{"compound": "InAl2NAs2", "space_group": "I-4m2, No. 119", "system": "+3% biaxial strain in the (001) plane, other dimensions held", "method": "r2SCAN meta-GGA", "mean distance to the nearest neighbour [Å]": 2.306, "shortest distance from In to its first shell of neighbours [Å]": 2.601, "longest distance from In to its first shell of neighbours [Å]": 2.601}
{"compound": "magnesium metagermanate", "space_group": "R32, No. 155", "system": "on the lattice of MgSiO3", "method": "r2SCAN meta-GGA", "mean distance to the nearest neighbour [Å]": 1.868, "mean distance from the Ge site to its 6 nearest neighbours [Å]": 1.867}
{"compound": "LaAuSeTe", "space_group": "R-3m", "system": "on the lattice of LaAgSeTe", "method": "r2SCAN meta-GGA", "mean distance to the nearest neighbour [Å]": 2.860, "mean distance from the Au site to its 4 nearest neighbours [Å]": 2.857}
{"compound": "MnAu2", "space_group": "I4/mmm", "system": "on the lattice of TiAu2", "method": "r2SCAN meta-GGA", "mean distance to the nearest neighbour [Å]": 2.784, "mean distance from the Mn site to its 10 nearest neighbours [Å]": 2.818}
{"compound": "NiCoS2", "space_group": "P-4m2, No. 115", "system": "+1.5% uniaxial strain along [100], other dimensions held", "method": "rVV10", "mean distance to the nearest neighbour [Å]": 2.233, "shortest distance from S to its first shell of neighbours [Å]": 2.233, "longest distance from S to its first shell of neighbours [Å]": 2.238}
{"compound": "La6As2Se3S", "space_group": "C2, No. 5", "system": "on the lattice of La6P2Se3S", "method": "r2SCAN meta-GGA", "mean distance to the nearest neighbour [Å]": 2.994, "mean distance from the As site to its 6 nearest neighbours [Å]": 3.011}
{"compound": "LaBi2O4Br", "space_group": "P4/mmm, No. 123", "system": "+1.6% uniaxial strain along [100], other dimensions held", "method": "r2SCAN meta-GGA", "mean distance to the nearest neighbour [Å]": 2.451, "shortest distance from Bi to its first shell of neighbours [Å]": 2.253, "longest distance from Bi to its first shell of neighbours [Å]": 2.270}
{"compound": "HfReSi", "space_group": "P-62m", "system": "on the lattice of TaReSi", "method": "r2SCAN meta-GGA", "mean distance to the nearest neighbour [Å]": 2.524, "mean distance from the Hf site to its 11 nearest neighbours [Å]": 2.792}
{"compound": "Mg2Cd3S3Se2", "space_group": "R3m", "system": "+3% biaxial strain in the (0001) plane, other dimensions held", "method": "HSE06 hybrid DFT", "mean distance to the nearest neighbour [Å]": 2.580, "shortest distance from Se to its first shell of neighbours [Å]": 2.614, "longest distance from Se to its first shell of neighbours [Å]": 2.691}
{"compound": "RhIr2Mg3", "space_group": "P4/mmm, No. 123", "system": "on the lattice of RhNi2Mg3", "method": "r2SCAN meta-GGA", "mean distance to the nearest neighbour [Å]": 2.632, "mean distance from the Ir site to its 14 nearest neighbours [Å]": 2.811}
{"compound": "LiMgGaO3", "space_group": "Imm2", "system": "on the lattice of LiMgInO3", "method": "r2SCAN meta-GGA", "mean distance to the nearest neighbour [Å]": 2.087, "mean distance from the Ga site to its 6 nearest neighbours [Å]": 2.089}
{"compound": "RhPdCu6", "space_group": "P4/mmm", "system": "on the lattice of RhNiCu6", "method": "r2SCAN meta-GGA", "mean distance to the nearest neighbour [Å]": 2.539, "mean distance from the Pd site to its 12 nearest neighbours [Å]": 2.549}
{"compound": "TaSc2Ru3", "space_group": "P4/mmm", "system": "on the lattice of TaTi2Ru3", "method": "r2SCAN meta-GGA", "mean distance to the nearest neighbour [Å]": 2.652, "mean distance from the Sc site to its 14 nearest neighbours [Å]": 2.866}
{"compound": "SrZnSeO5", "space_group": "C2/c", "system": "on the lattice of SrZnTeO5", "method": "HSE06 hybrid DFT", "mean distance to the nearest neighbour [Å]": 1.928, "mean distance from the Se site to its 6 nearest neighbours [Å]": 1.844}
{"compound": "half-Heusler ScPdSb", "system": "+1.5% biaxial strain in the (001) plane, other dimensions held", "method": "r2SCAN meta-GGA", "mean distance to the nearest neighbour [Å]": 2.776, "shortest distance from Sc to its first shell of neighbours [Å]": 2.776, "longest distance from Sc to its first shell of neighbours [Å]": 2.776}
{"compound": "Ca3Zn", "space_group": "Pm-3m", "system": "on the lattice of Ca3Mg", "method": "r2SCAN meta-GGA", "mean distance to the nearest neighbour [Å]": 3.736, "mean distance from the Zn site to its 12 nearest neighbours [Å]": 3.736}